Calculations on orthorhombic ScTe3 [Cmcm, No. 63] with r2SCAN+rVV10 yield a 3d-projected local density of states at the Fermi level per eV per scandium atom of 0.084, a 5s-projected local density of states at the Fermi level per eV per tellurium atom of 0.018 and a 5p-projected local density of states at the Fermi level per eV per tellurium atom of 0.25.
Calculations on Rb3BiNp2Se6 [C2/m] with r2SCAN+rVV10 yield a cell volume per atom of 32.0 Å³/atom.
Calculations on trigonal Cl6GaHfLi [P-31c, No. 163] with HSE06 yield a theoretical band gap of 3.52 eV.
With r²SCAN, we obtain for Ca2Pt4CuP3 [P-4m2] a reflectivity for light of wavelength 450 nm of 45 %, a reflectivity for light of wavelength 550 nm of 46 %, a reflectivity for light of wavelength 633 nm of 46 % and a reflectivity for light of wavelength 650 nm of 46 %.
Calculations on Hf2Zn3Ga [Pmm2] with r²SCAN yield an interband ε_2 averaged over 800–2500 nm of 24.
Calculations on monoclinic CsO6UV [P2_1/c, No. 14] with r²SCAN yield a B/G of 1.87, a speed of longitudinal sound waves of 3.55 km s⁻¹, a shear wave velocity of 1.98 km s⁻¹, an average speed of sound of 2.21 km s⁻¹, a T_Debye of 252 K and a minimum phonon thermal conductivity of 0.62 W/mK.
With r2SCAN+rVV10, we obtain for monoclinic I6ScY [C2, No. 5] a NN Sc–I separation of 2.89 angstrom and a NN Y–I separation of 3.01 angstrom.
Calculations on tetragonal BiLaSe [I4/mmm, No. 139] with r2SCAN+rVV10 yield a principal EFG component V_zz at the Bi site of -92.2 ×10²¹ V/m², an asymmetry parameter η of the Bi EFG tensor of 0.19, a magnitude of the Bi quadrupole coupling constant of 941 MHz, a position of the highest-frequency peak in the bismuth NQR spectrum of 156 MHz, a principal EFG component V_zz at the Se site of -6.29 ×10²¹ V/m² and an asymmetry parameter η of the Se EFG tensor of 0.00.
Calculations on orthorhombic B2NbW [Amm2, No. 38] with r²SCAN yield an average atomic basin volume of niobium from Bader analysis of 11.8 Å³, an average atomic basin volume of tungsten from Bader analysis of 14.1 Å³ and an average atomic basin volume of boron from Bader analysis of 8.7 Å³.
With r2SCAN+rVV10, we obtain for monoclinic Br6SrZn2 [C2/c, No. 15] a formation energy from the elements of -1.44 eV per atom.
With r²SCAN, we obtain for monoclinic Pd2RhSc8 [C2/m, No. 12] a NN Sc–Pd separation of 2.62 angstrom and a NN Sc–Rh separation of 2.72 angstrom.
Calculations on tetragonal As4Pd3Sr2Ti [P-4m2, No. 115] with r²SCAN yield a 4d-projected local density of states at the Fermi level per eV per strontium atom of 0.17, a 3d-projected local density of states at the Fermi level per eV per titanium atom of 1.70, a 4d-projected local density of states at the Fermi level per eV per palladium atom of 0.16, a 4s-projected local density of states at the Fermi level per eV per arsenic atom of 0.024 and a 4p-projected local density of states at the Fermi level per eV per arsenic atom of 0.18.